{"compound": "Sr2Cu5Al5 intermetallic", "space_group": "Amm2", "method": "phonons alone in r2SCAN, at 300 K", "mean free path of electrons at 300 K in r2SCAN, with any correction for spin-orbit coupling [nm]": 8.1, "phonon-limited resistivity at 300 K in r2SCAN, with any correction for spin-orbit coupling [μΩ cm]": 32.97}
{"compound": "Ca5Pd6Ge6 (calcium palladium germanide)", "space_group": "Im-3m", "method": "phonons alone in r2SCAN, at 300 K", "mean free path of electrons at 300 K [nm]": 12.0, "phonon-limited resistivity at 300 K in r2SCAN, with any correction for spin-orbit coupling [μΩ cm]": 19.11}
{"compound": "Zr4CN", "space_group": "Imma", "method": "r²SCAN", "density [g/cm³]": 6.42, "energy above competing phases [meV/atom]": 41, "cohesive energy [eV/atom]": 6.88, "states at Fermi level [per eV per atom]": 0.41}
{"compound": "lukkulaisvaaraite (Ag2Pd14Te9)", "method": "r²SCAN", "net magnetic moment [μB per atom]": 0.0}